{"compound": "(100)-oriented MgO2Zn surface", "space_group": "No. 31", "system": "6.5-Å-thick slab", "method": "DFT (PBE)", "electron affinity χ [eV]": 3.58}
{"compound": "3R-MoSe2", "space_group": "R3m", "system": "sheet, 2 layers", "method": "SCAN", "remark": "doubtful", "electron affinity χ [eV]": 4.12}
{"compound": "Bi5SbSe7Te2", "system": "free-standing 2D crystal", "method": "hybrid DFT (HSE06)", "electron affinity χ [eV]": 4.88}
{"compound": "(11-20)-oriented Bi2CaMg2 surface", "space_group": "No. 164", "system": "9.5-Å-thick slab", "method": "DFT (r2SCAN)", "electron affinity χ [eV]": 3.22}
{"compound": "TiPtSi", "space_group": "F-43m", "system": "(110) surface, 10.4 Å film", "method": "DFT (PBE)", "electron affinity χ [eV]": 4.05}
{"compound": "(0001)-oriented beta-silicon nitride surface", "space_group": "No. 176", "system": "4.4-Å-thick slab", "method": "HSE06@PBE", "electron affinity χ [eV]": 4.15, "measured": "Si3N4 (amorphous): electron affinity = 2.1 eV"}
{"compound": "(100)-oriented Ge3Si2Sn surface", "space_group": "No. 31", "system": "6.1 Å thick hydrogen-passivated film", "method": "hybrid DFT (HSE06)", "electron affinity χ [eV]": 2.94}
{"compound": "ZrSn3S8", "space_group": "P2/m", "system": "sheet, 1 layer", "method": "PBE+D3(BJ)", "electron affinity χ [eV]": 5.83}
{"compound": "KF", "space_group": "Fm-3m", "system": "(110) surface, 9.4 Å film", "method": "r2SCAN+D3(BJ)-ATM", "electron affinity χ [eV]": 0.45}
{"compound": "(100)-oriented InO2S2Ta surface", "space_group": "No. 65", "system": "6.8-Å-thick slab", "method": "DFT (PBE)", "electron affinity χ [eV]": 6.44}
{"compound": "Ag3AuS2", "space_group": "R32", "system": "(0001) surface, 11.0 Å film", "method": "DFT (PBEsol)", "electron affinity χ [eV]": 4.85}
{"compound": "GaInSe2", "space_group": "No. 186", "system": "free-standing 2D crystal, number of layers: 2", "method": "HSE06@PBE", "remark": "doubtful", "electron affinity χ [eV]": 4.43}